Calculated properties

| Crystal | System | Method | Remark | E(-1/-2) − E_V in terms of the 4H-SiC valence band edge [eV] | E(-2/-3) − E_V in terms of the 4H-SiC valence band edge [eV] |
|---|---|---|---|---|---|
| Si-site vacancy in the interface region of SiO2 on a 4H-SiC(1-100) substrate | 4H-SiC side of interface 1, depth 2.8 Å, site with 4 C neighbors | TASK | one site in one model; the same calculation in HSE06 missed its lab check | 1.87 | 2.54 |